{"formula": "rhombohedral Rb4KTl3Br8", "sg": "R-3m", "xc": "r2SCAN+SOC", "spin-splitting energy ΔE (VB) [meV]": 0.00, "linear-in-k valence-band spin-splitting parameter [eV Å]": 0.00, "CB spin splitting [meV]": 0.00, "spin-splitting coefficient α_CB [eV Å]": 0.00}
{"formula": "tetragonal LiAg2PS4", "sg": "I-4", "xc": "r2SCAN+SOC", "spin-splitting energy ΔE (VB) [meV]": 20, "CB spin splitting [meV]": 0.00}
{"formula": "BaSrZr2O6", "sg": "P4/mmm", "xc": "r2SCAN+SOC", "spin-splitting energy ΔE (VB) [meV]": 0.00, "linear-in-k valence-band spin-splitting parameter [eV Å]": 0.00, "spin-orbit split-off energy of the conduction band [eV]": 0.080, "CB spin splitting [meV]": 0.00, "spin-splitting coefficient α_CB [eV Å]": 0.00}
{"formula": "MgZrO3", "sg": "R-3", "xc": "r2SCAN+SOC", "spin-splitting energy ΔE (VB) [meV]": 0.00, "linear-in-k valence-band spin-splitting parameter [eV Å]": 0.00, "CB spin splitting [meV]": 0.00, "spin-splitting coefficient α_CB [eV Å]": 0.00}
{"formula": "rhombohedral KNa2BiCl6", "sg": "R3", "xc": "r2SCAN+SOC", "spin-splitting energy ΔE (VB) [meV]": 19, "CB spin splitting [meV]": 41}
{"formula": "WMo3Te6Se2", "sg": "P-6m2", "xc": "r2SCAN+SOC", "spin-splitting energy ΔE (VB) [meV]": 14, "CB spin splitting [meV]": 18}
{"formula": "Cs2Y2ZrS6", "sg": "C2/m", "xc": "r2SCAN+SOC", "spin-splitting energy ΔE (VB) [meV]": 0.00, "linear-in-k valence-band spin-splitting parameter [eV Å]": 0.00, "CB spin splitting [meV]": 0.00, "spin-splitting coefficient α_CB [eV Å]": 0.00}
{"formula": "Pb3UO6", "sg": "Pnma", "xc": "r2SCAN+SOC", "spin-splitting energy ΔE (VB) [meV]": 0.00, "linear-in-k valence-band spin-splitting parameter [eV Å]": 0.00, "CB spin splitting [meV]": 0.00, "spin-splitting coefficient α_CB [eV Å]": 0.00}
{"formula": "triclinic CsAsBrF3", "sg": "P-1", "xc": "r2SCAN+SOC", "spin-splitting energy ΔE (VB) [meV]": 0.00, "linear-in-k valence-band spin-splitting parameter [eV Å]": 0.00, "CB spin splitting [meV]": 0.00, "spin-splitting coefficient α_CB [eV Å]": 0.00}
{"formula": "triclinic CaCdP2O7", "sg": "P-1", "xc": "r2SCAN+SOC", "spin-splitting energy ΔE (VB) [meV]": 0.00, "linear-in-k valence-band spin-splitting parameter [eV Å]": 0.00, "CB spin splitting [meV]": 0.00, "spin-splitting coefficient α_CB [eV Å]": 0.00}
{"formula": "orthorhombic ammonium beryllium phosphate", "sg": "Pna21", "xc": "r2SCAN+SOC", "spin-splitting energy ΔE (VB) [meV]": 0.00, "CB spin splitting [meV]": 0.00}
{"formula": "monoclinic CaGaF5", "sg": "C2/c", "xc": "r2SCAN+SOC", "spin-splitting energy ΔE (VB) [meV]": 0.00, "linear-in-k valence-band spin-splitting parameter [eV Å]": 0.00, "CB spin splitting [meV]": 0.00, "spin-splitting coefficient α_CB [eV Å]": 0.00}
{"formula": "orthorhombic FrK4I5", "sg": "Immm", "xc": "r2SCAN+SOC", "spin-splitting energy ΔE (VB) [meV]": 0.00, "linear-in-k valence-band spin-splitting parameter [eV Å]": 0.00, "CB spin splitting [meV]": 0.00, "spin-splitting coefficient α_CB [eV Å]": 0.00}
{"formula": "TaO(PO4)", "sg": "Pnma", "xc": "r2SCAN+SOC", "spin-splitting energy ΔE (VB) [meV]": 0.00, "linear-in-k valence-band spin-splitting parameter [eV Å]": 0.00, "CB spin splitting [meV]": 0.00, "spin-splitting coefficient α_CB [eV Å]": 0.00}
{"formula": "C6H4ClCu2N5", "sg": "Cc", "xc": "r2SCAN+SOC", "spin-splitting energy ΔE (VB) [meV]": 20, "CB spin splitting [meV]": 0.00}
{"formula": "monoclinic C11H17NO", "sg": "C2", "xc": "r2SCAN+SOC", "spin-splitting energy ΔE (VB) [meV]": 0.00, "CB spin splitting [meV]": 0.00}
{"formula": "orthorhombic bismuth tungstate", "sg": "Cmc21", "xc": "r2SCAN+SOC", "spin-splitting energy ΔE (VB) [meV]": 7, "CB spin splitting [meV]": 290}
{"formula": "orthorhombic TlThCl5", "sg": "Immm", "xc": "r2SCAN+SOC", "spin-splitting energy ΔE (VB) [meV]": 0.00, "linear-in-k valence-band spin-splitting parameter [eV Å]": 0.00, "CB spin splitting [meV]": 0.00, "spin-splitting coefficient α_CB [eV Å]": 0.00}
{"formula": "orthorhombic tin(II) carbonate", "sg": "Pnma", "xc": "r2SCAN+SOC", "spin-splitting energy ΔE (VB) [meV]": 0.00, "linear-in-k valence-band spin-splitting parameter [eV Å]": 0.00, "CB spin splitting [meV]": 0.00, "spin-splitting coefficient α_CB [eV Å]": 0.00}
{"formula": "monoclinic SrTa2S6", "sg": "C2/m", "xc": "r2SCAN+SOC", "spin-splitting energy ΔE (VB) [meV]": 0.00, "linear-in-k valence-band spin-splitting parameter [eV Å]": 0.00, "CB spin splitting [meV]": 0.00, "spin-splitting coefficient α_CB [eV Å]": 0.00}
{"formula": "triclinic NbCl4F", "sg": "P-1", "xc": "r2SCAN+SOC", "spin-splitting energy ΔE (VB) [meV]": 0.00, "linear-in-k valence-band spin-splitting parameter [eV Å]": 0.00, "CB spin splitting [meV]": 0.00, "spin-splitting coefficient α_CB [eV Å]": 0.00}
{"formula": "monoclinic barium magnesium disilicate", "xc": "r2SCAN+SOC", "spin-splitting energy ΔE (VB) [meV]": 0.00, "linear-in-k valence-band spin-splitting parameter [eV Å]": 0.00, "CB spin splitting [meV]": 0.00, "spin-splitting coefficient α_CB [eV Å]": 0.00}
{"formula": "rhombohedral LiPaCS", "sg": "R-3m", "xc": "r2SCAN+SOC", "spin-splitting energy ΔE (VB) [meV]": 0.00, "linear-in-k valence-band spin-splitting parameter [eV Å]": 0.00, "CB spin splitting [meV]": 0.00, "spin-splitting coefficient α_CB [eV Å]": 0.00}
{"formula": "CsPaCl14", "sg": "P1", "xc": "r2SCAN+SOC", "spin-splitting energy ΔE (VB) [meV]": 13, "linear-in-k valence-band spin-splitting parameter [eV Å]": 0.10, "CB spin splitting [meV]": 18, "spin-splitting coefficient α_CB [eV Å]": 0.09}
{"formula": "orthorhombic Cd2OS", "sg": "Pnma", "xc": "r2SCAN+SOC", "spin-splitting energy ΔE (VB) [meV]": 0.00, "linear-in-k valence-band spin-splitting parameter [eV Å]": 0.00, "CB spin splitting [meV]": 0.00, "spin-splitting coefficient α_CB [eV Å]": 0.00}
{"formula": "orthorhombic KTaV2O8", "sg": "Pnma", "xc": "r2SCAN+SOC", "spin-splitting energy ΔE (VB) [meV]": 0.00, "linear-in-k valence-band spin-splitting parameter [eV Å]": 0.00, "CB spin splitting [meV]": 0.00, "spin-splitting coefficient α_CB [eV Å]": 0.00}
{"formula": "α'-strontium orthosilicate", "sg": "Pnma", "xc": "r2SCAN+SOC", "spin-splitting energy ΔE (VB) [meV]": 0.00, "linear-in-k valence-band spin-splitting parameter [eV Å]": 0.00, "CB spin splitting [meV]": 0.00, "spin-splitting coefficient α_CB [eV Å]": 0.00}
{"formula": "trigonal RaSr2Po3", "sg": "P-3m1", "xc": "r2SCAN+SOC", "spin-splitting energy ΔE (VB) [meV]": 0.00, "linear-in-k valence-band spin-splitting parameter [eV Å]": 0.00, "CB spin splitting [meV]": 0.00, "spin-splitting coefficient α_CB [eV Å]": 0.00}
{"formula": "NaTlCl2", "sg": "R-3m", "xc": "r2SCAN+SOC", "spin-splitting energy ΔE (VB) [meV]": 0.00, "linear-in-k valence-band spin-splitting parameter [eV Å]": 0.00, "CB spin splitting [meV]": 0.00, "spin-splitting coefficient α_CB [eV Å]": 0.00}
{"formula": "tetragonal NaCaHCl2", "sg": "P4/nmm", "xc": "r2SCAN+SOC", "spin-splitting energy ΔE (VB) [meV]": 0.00, "linear-in-k valence-band spin-splitting parameter [eV Å]": 0.00, "CB spin splitting [meV]": 0.00, "spin-splitting coefficient α_CB [eV Å]": 0.00}
{"formula": "BiCuS2", "sg": "Pnma", "xc": "r2SCAN+SOC", "spin-splitting energy ΔE (VB) [meV]": 0.00, "linear-in-k valence-band spin-splitting parameter [eV Å]": 0.00, "CB spin splitting [meV]": 0.00, "spin-splitting coefficient α_CB [eV Å]": 0.00}
{"formula": "monoclinic Cs2LaBiS4", "sg": "P2/m", "xc": "r2SCAN+SOC", "spin-splitting energy ΔE (VB) [meV]": 0.00, "linear-in-k valence-band spin-splitting parameter [eV Å]": 0.00, "CB spin splitting [meV]": 0.00, "spin-splitting coefficient α_CB [eV Å]": 0.00}